Computed values

We ran r2SCAN+U shifted to the HSE06 gap on rhombohedral Ag2MgMn2O6 (space group R-3) and found that its refractive index at 589 nm (across c) is 2.67 and its refractive index at 589 nm (along c) is 2.62.